First-principles data

When the band of the Si-O stretch of O bonded to Mo and Si (mixed with the rock of CH3 bonded to N; one mode per cell) at the reacting site after the step O-H* + Mo(NtBu)2(NMe2)2 → O-Mo(NtBu)2(NMe2)* + HNMe2 on α-cristobalite SiO$_{2}$(101) with a single-silanol density of 4.9 nm⁻² (1.6 nm² cell) is calculated with r²SCAN+rVV10 (remark: not checked against measurements; the product may have lower forms), the IR intensity per cell from the dynamic dipole normal to the surface is 290 km/mol.